r²SCAN+rVV10 gives an unsupported ultrathin film of rutile-phase GeO₂ (P42/mnm) consisting of 6 cation planes parallel to (101) (2 by 1 cell, each surface having taken up 6 H₂O for every 46 Å²) (remark: not checked against measurements) an avg. bond length of surface O (CN = 3) of 1.88 Å, an average Bader charge of 3-fold coordinated surface O of -1.31 e, a ⟨M–OH⟩ bond length for surface OH on 1 metal center of 1.86 Å, an average Bader charge on surface OH species coordinated to 1 metal atom of -0.64 e, an average metal–OH bond length of surface μ_2-OH of 1.89 Å and a mean Bader charge of surface μ_2-OH of -0.64 e. r²SCAN+rVV10 predicts that an unsupported (0001) film of hexagonal (P-3m1) La₂O₃, 4 cation layers thick (Miller-indexed on a 3.9 × 3.9 × 6.1 Å cell, 2×2 surface supercell, 2 × (O added as peroxide) on each face per 53 Å² cell) (remark: not checked against measurements) has an avg. bond length of surface O (CN = 3) of 2.35 Å and an average Bader charge of 3-fold coordinated surface O of -1.37 e. r²SCAN+rVV10 gives a free-standing (001) slab of polar orthorhombic (Pca21) Hf₀.₅Zr₀.₅O₂ with 8 cation layers (polar c axis, alternating Hf and Zr planes, relaxed in-plane lattice parameters, as-cut areas used, clean surfaces labeled by the as-cut polarization) (remark: not checked against measurements; the film left that phase as it relaxed, and what it became depends on the search) a mean cation–O bond length for 3-coordinate O on the positively polarized surface of 2.07 Å and a mean Bader partial charge on oxygen atoms bridging 3 cations at the face toward which the polarization points of -1.30 e.